compound  symmetry  case  method  remark  result
Al3Hf  I4/mmm  free-standing 0.97 nm diameter [110] nanowire, D022 structure, 24 atoms per repeat, as Al18Hf6, 300 K, current along the wire  RPBE on rescaled r²SCAN geometries  not checked against measurements  ballistic electrical conductance for a chemical potential shift of -0.2 eV 2.74 G₀; ballistic electrical conductance for a chemical potential shift of -0.1 eV 4.13 G₀; ballistic electrical conductance for a chemical potential shift of +0.1 eV 4.90 G₀; ballistic electrical conductance for a chemical potential shift of +0.2 eV 3.93 G₀
TaN  Fm-3m  free-standing 0.42 nm diameter [111] nanowire, 10 atoms per repeat, as Ta5N5, 300 K, current along the wire  RPBE on rescaled r²SCAN geometries  not checked against measurements; gapped, so only thermal carriers conduct and the value is very unsure  ballistic Landauer conductance 0.0002 G₀; ballistic electrical conductance divided by cross-section area 0.0001 ×10¹⁵ S/m²; ballistic G/A as a fraction of the bulk value 0.0001; electrical conductivity normalized to the bulk value for the same constant relaxation time 0.000
Cu₂Al₃  P3̄m1, no. 164  unsupported nanowire of diameter 1.06 nm with its axis along [21̄1̄0], made, 25-atom Al₁₅Cu₁₀ repeat unit, axial transport at 300 K  DFT-r2SCAN  not checked against measurements; magnetic here, unlike the bulk, perhaps spuriously; not relaxed again in its lowest spin state; another spin state competes  ballistic Landauer conductance 7.24 G₀; ballistic electrical conductance divided by cross-section area 0.634 ×10¹⁵ S/m²; ballistic G/A as a fraction of the bulk value 1.16; electrical conductivity normalized to the bulk value for the same constant relaxation time 0.874; fraction of the ballistic conductance carried by the more conductive spin channel 53 %
ditantalum nitride  P3̄m1, no. 164  unsupported nanowire of diameter 1.02 nm with its axis along [0001], made, 30-atom Ta₂₀N₁₀ repeat unit, axial transport at 300 K  RPBE on rescaled r²SCAN geometries  not checked against measurements; functionals differ widely on its moments; another spin state competes  ballistic Landauer conductance 3.05 G₀; ballistic electrical conductance divided by cross-section area 0.284 ×10¹⁵ S/m²; ballistic G/A as a fraction of the bulk value 0.318; electrical conductivity normalized to the bulk value for the same constant relaxation time 0.0588; majority-spin ballistic conductance fraction G_maj/(G_maj + G_min) 41 %
hafnium nitride  Fm3̄m, no. 225  unsupported nanowire of diameter 0.6 nm with its axis along [110], made, 8-atom Hf₄N₄ repeat unit, axial transport at 300 K  PBEsol on rescaled r²SCAN geometries  not checked against measurements  ballistic Landauer conductance 1.29 G₀; ballistic electrical conductance divided by cross-section area 0.350 ×10¹⁵ S/m²; ballistic G/A as a fraction of the bulk value 0.299; electrical conductivity normalized to the bulk value for the same constant relaxation time 0.127; majority-spin ballistic conductance fraction G_maj/(G_maj + G_min) 61 %
Al3Zr  I4/mmm  free-standing 1.36 nm diameter [110] nanowire, D023 structure, 48 atoms per repeat, as Al36Zr12, 300 K, current along the wire  DFT-r2SCAN  not checked against measurements; magnetic here, unlike the bulk, perhaps spuriously; functionals differ widely on its moments; its moments gain little, and may vanish with more k-points  ballistic electrical conductance for a chemical potential shift of -0.2 eV 5.06 G₀; ballistic electrical conductance for a chemical potential shift of -0.1 eV 4.23 G₀; ballistic electrical conductance for a chemical potential shift of +0.1 eV 5.59 G₀; ballistic electrical conductance for a chemical potential shift of +0.2 eV 5.05 G₀
diplatinum silicide  I4/mmm, no. 139  unsupported nanowire of diameter 0.92 nm with its axis along [110], made, 24-atom Pt₁₆Si₈ repeat unit, axial transport at 300 K  PBEsol + non-self-consistent spin-orbit coupling on rescaled r²SCAN geometries  not checked against measurements  ballistic electrical conductance for a chemical potential shift of -0.2 eV 3.20 G₀; ballistic electrical conductance for a chemical potential shift of -0.1 eV 2.16 G₀; ballistic electrical conductance for a chemical potential shift of +0.1 eV 2.27 G₀; ballistic electrical conductance for a chemical potential shift of +0.2 eV 4.31 G₀